harmonic transition-state theory on rev-vdW-DF2 predicts that the reaction SiHCl3* → SiHCl2* + Cl* on Si-terminated tetragonal MoSi2(112) precovered with 14.5 F per nm² (1.24 nm² cell) (remark: this method missed its lab check on clean surfaces' barriers; the surface itself rearranges; the layer has a lower arrangement that the search missed; the layer rearranges into a higher form than its reference, and a lower one may exist; may include a further rebuilding of the surface) has a log10 of the forward rate constant in s⁻¹ at 200 °C of -21.9, a log10 of the forward rate constant in s⁻¹ at 300 °C of -16.0 and a log10 of the forward rate constant in s⁻¹ at 400 °C of -11.8. PBEsol on HSE06 geometries gives an O vacancy (charge 0; 2.7 Å into the amorphous HfO2 from the interface; nearest its centre are Hf at 2.1 Å, Hf at 2.1 Å and Hf at 2.1 Å) in a stack of (001)Si/HfO2 structure (remark: atoms' shifts narrowly missed their lab check; one small model of the interface) an initial-state shift in the 1s binding energy of one oxygen atom caused by the defect centered 2.8 Å away of 0.25 eV, a mean initial-state O 1s core-level shift (CLS) in binding energy due to the defect for 3 atoms at 2.9 Å from its centre of 0.08 eV, an initial-state shift in the 4f binding energy of one hafnium atom caused by the defect centered 2.9 Å away of -0.16 eV, an initial-state shift in the 1s binding energy of one oxygen atom caused by the defect centered 3.0 Å away of 0.00 eV, an initial-state shift in the 1s binding energy of one oxygen atom caused by the defect centered 3.2 Å away of 0.06 eV and an initial-state shift in the 4f binding energy of one hafnium atom caused by the defect centered 3.4 Å away of 0.11 eV.